DFT results

1. Pd<sub>2</sub>Te<sub>3</sub> in R-3, neutral Pd vacancy (8-fold site), supercell size: 40 atoms: rev-vdW-DF2 density of states within about 0.4 eV of the Fermi level 0.519 states/eV per atom
2. Y<sub>2</sub>Pt<sub>3</sub>Pd<sub>3</sub> in Pmmm, Pt-site Zn (site 3 of 3), 1 out of 12: HSE12s density of states within about 0.4 eV of the Fermi level 0.281 states/eV per atom
3. La2ScIr4Sb3 in C222, Ag substituting for Ir (site 1 of 3), 1 in 12: optB86b-vdW density of states within about 0.4 eV of the Fermi level 0.644 states/eV per atom
4. AlB2-type TiB<sub>2</sub> in P6/mmm, B-site O, 1 out of 16: r2SCAN density of states within about 0.4 eV of the Fermi level 0.246 states/eV per atom
5. ZnInGeAs3 in Cm, Bi substituting for Zn, 1 in 6: r2SCAN density of states within about 0.4 eV of the Fermi level 0.120 states/eV per atom
6. Sr<sub>2</sub>Au<sub>4</sub>AgZn<sub>3</sub> in P-4m2: HSE06 density of states within about 0.4 eV of the Fermi level 0.326 states/eV per atom
7. Yb2MnSe4 in Fd-3m: EV93 (remark: 4f moments left out) density of states within about 0.4 eV of the Fermi level 0.009 states/eV per atom, largest spin moment on one atom 4.218 μB
8. Hf2In4Ga in P4/mbm, neutral Ga vacancy, 28-atom cell: LDA density of states within about 0.4 eV of the Fermi level 0.597 states/eV per atom
9. BiTeS<sub>2</sub>O in P4/nmm: r2SCAN density of states within about 0.4 eV of the Fermi level 0.163 states/eV per atom
10. Zr<sub>2</sub>Pd<sub>9</sub>Al in P4/mmm, Zr-site Hf, 1 out of 4: HSE06 density of states within about 0.4 eV of the Fermi level 0.169 states/eV per atom
11. WB2 in R-3m: r2SCAN density of states within about 0.4 eV of the Fermi level 0.266 states/eV per atom
12. Hf5Zr2C3N4 in Cm, O substituting for N (site 3 of 4), 1 in 12: r²SCAN+D3(BJ) density of states within about 0.4 eV of the Fermi level 0.234 states/eV per atom
13. TiPdNiAl in F-43m: mBEEF density of states within about 0.4 eV of the Fermi level 0.708 states/eV per atom
14. Sr<sub>2</sub>CaAg<sub>2</sub> in P4/mbm, Sr-site La, 1 out of 12: r2SCAN density of states within about 0.4 eV of the Fermi level 0.692 states/eV per atom
15. MgPd<sub>4</sub>As<sub>2</sub> in P1: r2SCAN (remark: doubtful: the average over energy may be far from the value at the Fermi level itself, and can even change the other way) density of states within about 0.4 eV of the Fermi level 0.379 states/eV per atom
16. CaCu<sub>11</sub>Si in P-1, neutral Cu vacancy (next to 8 Cu and 2 Si), supercell size: 26 atoms: r2SCAN density of states within about 0.4 eV of the Fermi level 0.321 states/eV per atom